DFT results

mBEEF gives ZrTiNbN3 (No. 149) a cell volume per atom of 11.0 Å3/atom.

GGA-PBEsol predicts that VTaNbC3 (No. 99) has a ΔH_f of -0.57 eV/atom.

GGA-PBEsol gives Co2SbAsTe2 (No. 4) a cell volume per atom of 18.5 Å3/atom.

PET-MAD-S 1.6 (machine-learned potential) predicts that MgZn2S2Se (No. 119) has a lowest ω_opt(Γ) (< 0 if imaginary) of 77.14 cm⁻¹, an orientation-averaged phonon thermal conductivity at room temperature of 14.67 W/(m·K), a lattice thermal conductivity κ_⊥ (normal to c) at room temperature of 16.09 W/(m·K) and a κ_l,avg (300 K, no isotope scattering) of 15.26 W/(m·K).

r²SCAN gives 3C-SiC (ε_biax = +1% in the (111) plane) a theoretical lowest direct band-gap energy E_dir of 4.964 eV. Experiment gives unstrained SiC (cubic, F-43m) a smallest direct gap of 6.0 eV (300 K).

AM05 gives Zr2RuGe (No. 11) (remark: doubtful: it includes the strain energy of another functional's geometry) a ΔH_f of -0.64 eV/atom.

Stillinger-Weber (force field) gives CdHg3ZnSe5 (No. 44) (P = 2 GPa) a cell volume per atom of 26.0 Å3/atom.

HSE predicts that Cd2MgS2Te (I-4m2) has a theoretical lowest direct band-gap energy E_dir of 1.834 eV.

HSE predicts that K2SrCdBiSb (I212121) (remark: doubtful) has a hole effective mass (harmonic mean over directions) of 0.276 m0.

GGA-PBEsol gives AlB3N4 (P-43m) (+1.5% uniaxial strain along [111]) a cell volume per atom of 7.0 Å3/atom.

HSE predicts that VIr2Rh (P4/mmm) (+1% biaxial strain in the (110) plane) has a theoretical energy band gap of 0.00 eV.

r²SCAN predicts that ordered Cd0.75Zn0.25Te (No. 156) has a hole effective mass (harmonic mean over directions) of 0.253 m0.

SevenNet-0 (machine-learned potential) gives TiNbSi3C5 (No. 156) a lowest ω_opt(Γ) (< 0 if imaginary) of 73.01 cm⁻¹.

GGA-PBEsol gives NaBi2TaO6 (R3) a bulk modulus B_0 of 72 GPa.

GGA-PBEsol predicts that NiAuIn4 (No. 123) has a bulk modulus B_0 of 86 GPa.

r²SCAN predicts that Lu2ZnC (P63/mmc) (on the lattice of Sc2ZnC) has a theoretical energy band gap of 0.00 eV.